At the r2SCAN+rVV10 level, 2H-lead iodide (P-3m1) shows an E_f of -0.73 eV/atom. Experiment gives it a formation enthalpy of -41.77 kcal/mol (298 K).

According to PBEsol+DMFT at 600 K, paramagnetic, CoNbCl₆ (C2) (double counting: following, kelvin: 600) has a DMFT band gap in the paramagnetic phase of 0.0 eV, a largest long-lived local moment of the paramagnet along a single axis from dynamical mean-field theory of 2.9 μB and a maximum instantaneous local moment along a single axis (DMFT) of 2.90 μB.

At the r2SCAN+U level, Sr₂TaVO₆ (I4/m) shows a magnetic moment per atom of 0.00 μB per atom.

At the r2SCAN+U level, CoMnFeO₄ (C2/c) shows a largest local moment of 3.75 μB, a magnetization of 0.31 T and an energy of the lowest non-ferromagnetic order relative to the ferromagnetic state of -153 meV per magnetic atom.